Simulation summary

Compound & Case & Functional & new chlorine–magnesium bond length in the product [angstrom] & new carbon–oxygen bond length in the product [angstrom] \\
\hline
bare MgO(100) & ligand transfer O* + CH3COCl → O-CO(CH3)* + Cl*, which hands Cl to a top Mg atom (originally bonded to 5 O), 1.41 nm² cell & r2SCAN+rVV10 & 2.38 & 1.35 \\